[r2SCAN+rVV10] wurtzite-phase Al0.67Sc0.33N(0001) layer between two molybdenum (110) contacts held at the same potential, 8 cation planes thick, ordered alloy with zigzag chains of the rarer cation, bcc Mo strained to fit the film, abrupt single-domain model, with 1/3 N removed for each outermost cation at its top interface, polarized away from the top interface, at the interface that the polarization points toward (remark: not checked against measurements): areal density of N(film)–Mo(electrode) contacts = 1.2 per nm², shortest N(film)–Mo(electrode) distance = 2.67 angstrom, average N–Mo contact length (N in the film, Mo in the electrode) = 2.67 angstrom, areal density of Al(film)–Mo(electrode) contacts = 15.7 per nm², shortest Al(film)–Mo(electrode) distance = 2.76 angstrom, average Al–Mo contact length (Al in the film, Mo in the electrode) = 2.94 angstrom
[r2SCAN+rVV10] wurtzite-phase Al0.86B0.14N(0001) layer between two molybdenum (111) contacts held at the same potential, 8 cation planes thick, ordered alloy with zigzag chains of the rarer cation, bcc Mo strained to fit the film, abrupt single-domain model, at the interface that the polarization points toward (remark: not checked against measurements; the film reconstructed here): areal density of N(film)–Mo(electrode) contacts = 3.6 per nm², shortest N(film)–Mo(electrode) distance = 2.34 angstrom, average N–Mo contact length (N in the film, Mo in the electrode) = 2.39 angstrom, areal density of B(film)–Mo(electrode) contacts = 1.8 per nm², shortest B(film)–Mo(electrode) distance = 2.44 angstrom, average B–Mo contact length (B in the film, Mo in the electrode) = 2.44 angstrom